Computed values

When a Si atom (bonded to 3 O at 1.63 to 1.64 Å and 1 Si at 2.46 Å; 1.4 Å from the defect's centre; 3.8 Å into the amorphous SiO2 from the interface) at an O vacancy (charge 0; 4.0 Å into the amorphous SiO2 from the interface) in a stack of SiO2 on (11-20) 4H-SiC is calculated with r²SCAN ΔSCF on HSE06 geometries (remark: atoms' shifts narrowly missed their lab check; one small model of the interface; the frozen core made Si's shifts 12% too large in test molecules; includes this model's interface dipole), the Si 2p binding energy minus its average over interior sites of the 4H-SiC without the defect is 1.96 eV.
We ran r²SCAN ΔSCF on substitutional Hf (HfSi) in diamond cubic elemental silicon (charge 0, atom: Si with 3 Si at 2.34 Å and 1 Hf at 2.59 Å, 2.6 Å from the defect) (remark: such values missed their lab check; one k-point can split like atoms by about 0.3 eV; the frozen core may make Si's shifts 10 to 20% too large) and found that its E_B(Si 2p) − E_B(Si 2p, perfect crystal) is -0.68 eV, its initial-state contribution to the Si 2p core-level shift relative to the perfect crystal is -0.70 eV and its final-state relaxation contribution to the Si 2p BE shift from the perfect-lattice value is 0.02 eV.
We ran HSE06 ΔSCF on a Si atom (bonded to 3 O at 1.61 to 1.62 Å and 1 S at 2.10 Å; bonded to the added S; 1.7 Å into the amorphous SiO2 from the interface) at an N dangling bond (backed by two Si) with S in place of the N (charge 0; 2.1 Å into the amorphous SiO2 from the interface) in a stack of nitrided SiO2/Si(001) (remark: atoms' shifts narrowly missed their lab check; one small model of the interface; the frozen core made Si's shifts 12% too large in test molecules; includes this model's interface dipole) and found that its BE(Si 2p) − mean BE(Si 2p inside defect-free Si) is 3.44 eV.